Simulation summary

formula & system & method & remark & activation energy for defect diffusion (charge +1, 100–400 °C) [eV] & log10 D$_{0}$ (cm²/s), q = +1, 100–400 °C \\
\hline
interstitial H in amorphous In-Ge-O with an In/Ge atomic ratio of 5/1 & sample #6, 155 atoms & HSE06 (relaxed in HSE06) + transition-state theory with r2SCAN prefactors & a learned potential made the glass; the activation energy is too high, to judge by measurements on In-Ga-Zn oxides & 1.04 & -1.4 \\
interstitial H in amorphous Ga-Zn-O with an Ga/Zn atomic ratio of 5/1 & sample #2, 174 atoms & r2SCAN + transition-state theory & a learned potential made the glass; the activation energy is too high, to judge by measurements & 0.68 & -3.1 \\
interstitial H in amorphous In-W-O with an In/W atomic ratio of 14/1 & sample #2, 156 atoms & r2SCAN + transition-state theory & a learned potential made the glass; the activation energy is too high, to judge by measurements on In-Ga-Zn oxides & 0.97 & -1.6 \\